DFT results

GeSiTiV in No. 25 ((001) in-plane biaxial strain of +2.4%) was studied in PBE, where its first-shell Ge bond distance (max.) equals 2.830 Å and its out-of-plane strain normal to (001) equals -2.412 %.

Ba₃HfO₉Ti₂ in No. 25 (+0.8% strain applied along the [010] axis) was studied in SevenNet-0 (machine-learned potential), where its energy difference ΔE with respect to the unstrained lattice equals 0.579 meV atom⁻¹ and its uniaxial stress σ (positive in tension) equals 1.646 GPa.

Within HSE06@PBE, monoclinic O₃W in No. 14 ((001) in-plane biaxial strain of +2%) is found to have a calculated energy band gap of 2.87 eV. Measurements on O3W (P21/c) find a band gap of 2.8 eV (n-type).

CuGe₂NiO₆ in No. 15 was studied in PBE+U, where its magnetic moment per atom equals 0.00 Bohr magnetons per atom.

Within PBEsol, HfTi3O8 in Pm is found to have a unit-cell edge length a of 6.034 Å, a b-axis length of 3.789 Å, a unit cell dimension c of 9.143 Å, a density of 3.575 g/cm³, a mean nearest-neighbor separation of 1.855 Å and a lattice angle β of the conventional cell of 90.78 °.

NbO₆Pb₂Ti in No. 123 was studied in AM05 (remark: doubtful), where its magnetic moment per atom equals 0.00 Bohr magnetons per atom.

Within LAK, CHfSiV in No. 160 (under 5 GPa) is found to have a magnetic moment per atom of 0.19 Bohr magnetons per atom.

cubic Rb₃Sb in No. 225 was studied in PBE, where its mean atomic volume equals 45.1 Å^3/atom.

Within PET-OMAD-S (machine-learned potential), Ag2BiPS4 in C2/m is found to have a mean atomic volume of 19.0 Å^3/atom.

Within PBE, Br₃CsI₃RbZr in No. 5 is found to have a mean atomic volume of 41.9 Å^3/atom.

Within PBEsol, hexagonal close-packed Zn (+2% strain applied along the [0001] axis) is found to have a lowest Γ-point phonon frequency excluding acoustic modes (imaginary reported as negative) of 71.22 cm^-1.

Within PBE, Pb₂SSe in No. 166 is found to have a density of 7.646 g/cm³ and a mean nearest-neighbor separation of 3.037 Å.

Ni3Ag3Sn2 in P-4m2 was studied in PBE, where its D(E) averaged from about 0.2 eV below to about 0.2 eV above EF equals 0.536 states/eV per atom.

Within PET-OMat-S (machine-learned potential), HfN₂Ti in No. 187 (remark: without LO-TO splitting) is found to have a highest Γ-point phonon frequency of 659 cm^-1.

Within PBE+D3(BJ), Pt3SSe3Te2 in P3m1 (+0.5% biaxial strain in the (0001) plane) is found to have a unit-cell edge length a of 3.863 Å, a unit cell dimension c of 14.52 Å, a density of 9.819 g/cm³, a mean nearest-neighbor separation of 2.562 Å, a minimum first-shell distance around Te of 2.625 Å and a first-shell Te bond distance (max.) of 2.635 Å.

BBrN₂Sr₂ in No. 166 ((0001) in-plane biaxial strain of -3%) was studied in PBE, where its conduction-band effective mass equals 0.37 m0.

BaO₃Sr₂ in No. 164 (P-3m1 atomic arrangement with 33% mixed pairs) was studied in PBEsol, where its unit-cell edge length a equals 3.707 Å, its unit cell dimension c equals 9.131 Å, its density equals 5.511 g/cm³ and its mean nearest-neighbor separation equals 2.609 Å.

ZrGeO4 in Cmmm was studied in LDA, where its calculated energy band gap equals 1.28 eV.

GeMoSi₅Ti₂ in No. 8 (in the unit cell of MoW₂GeSi₅) was studied in LDA, where its D(E) averaged from about 0.2 eV below to about 0.2 eV above EF equals 0.480 states/eV per atom.

Al6Se5S in Cm was studied in LDA (remark: doubtful: it includes the strain energy of another functional's geometry), where its heat of formation equals -0.72 eV per atom.

Within PBE, TaNb2WC2 in P3m1 (P3m1 order with 30% unlike pairs) is found to have a density of 11.64 g/cm³, a mean nearest-neighbor separation of 2.171 Å, a unit-cell edge length a of 3.115 Å and a unit cell dimension c of 19.52 Å.

LaNaO₆Zr₂ in No. 44 ((001) in-plane biaxial strain of +1.2%) was studied in PBEsol, where its unit-cell edge length a equals 5.851 Å, its b-axis length equals 8.153 Å, its unit cell dimension c equals 5.677 Å, its density equals 5.399 g/cm³, its mean nearest-neighbor separation equals 2.144 Å and its minimum first-shell distance around La equals 2.348 Å.

InNi₂Sb in No. 187 was studied in r²SCAN (remark: doubtful: it includes the strain energy of another functional's geometry), where its heat of formation equals -0.21 eV per atom.

Within MACE-MPA-0 (machine-learned potential), Ag₃As₄Eu₄In in No. 187 is found to have a mean atomic volume of 25.0 Å^3/atom.